| Formula | Symmetry | Case | Functional | Vacuum work function [eV] |
|---|---|---|---|---|
| IrLa8S3Se4(10-11) surface | R-3m | terminated by 2 Se (out of Se2S2) over 4 La | r2SCAN+rVV10 | 4.0 |
| Cr3Cu2GeS8(01-12) surface | R-3m | terminated by a half-occupied layer of Cu over Cr2S4 | r²SCAN | 5.8 |
| Li2Ca | Fd-3m | (110) surface, ending in LiCa over Li | r²SCAN | 2.9 |
| BaMg2Si2(101) surface | I4/mmm | terminated by Mg over Si | r²SCAN | 3.8 |
| In2N3Ti5(0001) surface | R-3m | terminated by Ti over N | r²SCAN | 4.8 |
| In3La3Pd2Zn(11-21) surface | P-62m | terminated by ZnIn over La | r²SCAN | 3.7 |
| HfMn2(10-11) surface | P6_3/mmc | terminated by a half-occupied layer of Hf over 2 Mn | r²SCAN | 4.0 |
| InS4Sc6(130) surface | Cmcm | terminated by a half-occupied layer of In over Sc | r²SCAN | 3.2 |
| Mg5RhY(010) surface | Cmcm | terminated by 2 Mg over 2 Mg and Y | r²SCAN | 3.5 |
| Sr5V3O12(O2) | P63/m | (10-10) surface, ending in SrO2 (out of Sr2O2) over O | r²SCAN | 4.3 |
| Ni2Si3(10-10) surface | P6_3/mmc | terminated by a half-occupied layer of Si over NiSi | r²SCAN | 4.9 |
| AlPdPt2(111) surface | Fmmm | terminated by Pt over PtAl | r²SCAN | 5.0 |
| copper germanium telluride(010) surface | Imm2 | terminated by CuTe over GeTe | r2SCAN+rVV10 | 4.7 |
| CaCuO4Rh(011) surface | Imma | terminated by a half-occupied layer of O over 2 O | r²SCAN | 5.1 |
| manganese disilicide(100) surface | P4/mmm | terminated by 2 Si over Mn | r²SCAN | 3.9 |
| Ir8Mn(301) surface | I4/mmm | terminated by Ir8Mn over Ir8Mn | r²SCAN | 5.4 |